Computed values

Formula; Space group; Method; Remark; Mixing energy relative to BaCa2Br6 and BaCa2I6 in the P-31m structure [meV per atom]
BaCa2I4Br2; No. 5; HISS; doubtful: it includes the strain energy of another functional's geometry; 2.527